Calculated properties

compound, system, method, remark, result
H-passivated Si(001)-2×1, "band of the antisymmetric stretch of H bonded to Ge and Si (one mode per cell) at the reacting site after the step H* + H* → H2(g) (with both atoms from the first of two neighbouring top atoms that aren't dimerised (SiH-H and GeH-H); each site atom also has an outer H), cell covering 2.4 square nanometres", rev-vdW-DF2, the product may have lower forms, ν̃_harm 1410 cm⁻¹
AlCl4* → AlCl3* + Cl* on Al/Rh-terminated RhAl(110), -, harmonic transition-state theory on optB88-vdW//rev-vdW-DF2, the same calculation in rev-vdW-DF2 missed its lab check on barriers, "log₁₀ of the forward rate constant k_f (s⁻¹) at 200 °C 6.5; log₁₀ of the forward rate constant k_f (s⁻¹) at 300 °C 7.5; log₁₀ of the forward rate constant k_f (s⁻¹) at 400 °C 8.3; log10(k_rev/s⁻¹) at 300 °C, per site at unit coverages 4.4"